Computed values

| crystal | space group | system | functional | remark | highest saddle-point energy relative to the substitutional solute [eV] |
|---|---|---|---|---|---|
| Nb | Im-3m | Cr_i migration | RPBE on r2SCAN geometries | the same calculation in r2SCAN missed its lab check | 2.62 |
| Zr | P6_3/mmc | Pd_i migration | DFT-r2SCAN | this method missed its lab check | 1.48 |